{"formula": "C substituting for Si close to the interface of SiO2 with the polar 4H-SiC surfaces", "case": "0.8 Å into the 4H-SiC from interface 1, the Si face, (0001), of 4H-SiC against SiO2, at a site bonded to 3 C + 1 O", "xc": "HISS", "remark": "one site in one model; shallow levels aren't counted; includes a wider rearrangement of the stack", "most stable defect charge state at the valence-band edge of 4H-SiC [e]": 2, "thermodynamically stable charge state with the Fermi level at the 4H-SiC CBM [e]": -2}
{"formula": "near-interface C dangling bond backed by three Si, Al2O3 on 4H-SiC(0001)", "case": "depth 1.0 Å in the 4H-SiC, Al2O3 on C-face (000-1), interface 2", "xc": "HSE06 hybrid DFT", "remark": "one site in one model; shallow levels aren't counted", "most stable defect charge state at the valence-band edge of 4H-SiC [e]": 0.00, "thermodynamically stable charge state with the Fermi level at the 4H-SiC CBM [e]": -1}